First-principles data

WAlO4 in C2/m by r²SCAN => formation energy -2.71 eV per atom
ZrPtSi2 in R-3m by GGA-PBEsol => formation energy -0.78 eV per atom
TiZr2V in F-43m by GGA-PBEsol => formation energy 0.21 eV per atom
Y2AuZn in Pm by r²SCAN => formation energy -0.67 eV per atom
Mo3SSe2Te3 in P3m1 by LDA (remark: doubtful: it includes the strain energy of another functional's geometry) => formation energy -0.31 eV per atom
Au2InPd2Sb in P-4m2 by r2SCAN+SOC (remark: doubtful: it includes the strain energy of another functional's geometry) => formation energy -0.18 eV per atom
TiNbTa4 in F-43m by HSE => formation energy 0.23 eV per atom
CaRu2Ga3 in P6/mmm by HSE => formation energy -0.42 eV per atom
ordered Hg0.25Cd0.75S0.5Se0.5 in R3m by HSE => formation energy -0.47 eV per atom
KPbSb in P4/nmm by GGA-PBEsol => formation energy -0.25 eV per atom
ordered CuIn0.5Al0.5Te2 in I-4 by r²SCAN => formation energy -0.39 eV per atom
CaRh2C2 in Fddd by GGA-PBEsol => formation energy 0.03 eV per atom
TaZnGaMg in I-4m2 by PBEsol+SOC (remark: doubtful: it includes the strain energy of another functional's geometry) => formation energy 0.11 eV per atom
NbCd3 in Pm-3m by LDA => formation energy 0.07 eV per atom
ordered AgSn0.5Ge0.5Br3 in R3 by r2SCAN+SOC => formation energy -0.69 eV per atom
ordered Mg0.25Cd0.75Te in Amm2 by LDA => formation energy -0.48 eV per atom